DFT results

Formula; Space group; Case; Functional; Remark; Result
VHf2S3Se3; P3m1; -; r2SCAN+rVV10; -; "average DOS within approximately ±0.2 eV of the Fermi level 0.213 states/eV per atom; spin polarization near EF 79.33 %; maximum local spin moment 1.398 μB"
SrLaCu2As2; P-3m1, trigonal; constrained to the SrLaPt2As2 lattice; SCAN; -; average DOS within approximately ±0.2 eV of the Fermi level 0.331 states/eV per atom
PtGe2; Fm-3m; on the lattice of PtSn2; DFT-PBEsol; -; "average DOS within approximately ±0.2 eV of the Fermi level 0.535 states/eV per atom; Drude ħω_p (rms average over x, y and z) 5.972 eV; bulk resistivity × MFP, directional mean 11.23 10⁻¹⁶ Ω m²"
Zr2CoSi2; Immm, orthorhombic; constrained to the Zr2PdSi2 lattice; BEEF-vdW; -; average DOS within approximately ±0.2 eV of the Fermi level 0.803 states/eV per atom
Zr2S; P63/mmc; +1.5% uniaxial strain along [0001], other dimensions held; DFT (LDA); -; "average DOS within approximately ±0.2 eV of the Fermi level 0.470 states/eV per atom; total energy per atom referenced to zero strain 3.962 meV/atom; uniaxial stress (tension positive) 4.034 GPa"
NiAlSn; F-43m; -; r2SCAN+rVV10; -; "average DOS within approximately ±0.2 eV of the Fermi level 0.317 states/eV per atom; avg. Fermi velocity vF 10.02 10⁵ m/s; Drude ħω_p (rms average over x, y and z) 7.242 eV; bulk resistivity × MFP, directional mean 9.803 10⁻¹⁶ Ω m²"
PtAgCuAl3; Pmm2; -; r2SCAN+SOC; -; average DOS within approximately ±0.2 eV of the Fermi level 0.373 states/eV per atom
BaTiMnAs2O; Pmmm, orthorhombic; -; AM05+SOC; -; "average DOS within approximately ±0.2 eV of the Fermi level 0.576 states/eV per atom; maximum local spin moment 3.253 μB; largest magnitude of the atomic orbital moment μL 0.029 μB"
MnCu2Ga; Fm-3m; -; HSEsol; -; "average DOS within approximately ±0.2 eV of the Fermi level 0.251 states/eV per atom; spin polarization near EF -14.58 %; Hill-averaged shear modulus GH 43.60 GPa; Young's modulus E in the Hill approximation 116.6 GPa; elastic stiffness constant C11 133.2 GPa; elastic stiffness constant C12 112.1 GPa"
GaBNSb; P3m1, trigonal; ε_biax = +3.6% in the (0001) plane; HISS; -; average DOS within approximately ±0.2 eV of the Fermi level 0.086 states/eV per atom
Sc2Si3; Fdd2, orthorhombic; -; vdW-DF2; -; average DOS within approximately ±0.2 eV of the Fermi level 0.381 states/eV per atom
TiRhAg2; I4/mmm, tetragonal; at 1.5 GPa; DFT-HSE06; -; "average DOS within approximately ±0.2 eV of the Fermi level 0.321 states/eV per atom; avg. Fermi velocity vF 5.004 10⁵ m/s"
Nb4SnC2P; P-6m2, hexagonal; -; DFT-PBEsol; doubtful: the average over energy may be far from the value at the Fermi level itself, and can even change the other way; average DOS within approximately ±0.2 eV of the Fermi level 0.418 states/eV per atom
Ti2AlO; P63/mmc, hexagonal; -; mBEEF; -; average DOS within approximately ±0.2 eV of the Fermi level 0.631 states/eV per atom
Mo3Ni2; C2/m, monoclinic; -; DFT-HSE06; -; average DOS within approximately ±0.2 eV of the Fermi level 0.382 states/eV per atom
TiPtAg; P4/nmm, tetragonal; -; HISS; -; average DOS within approximately ±0.2 eV of the Fermi level 0.283 states/eV per atom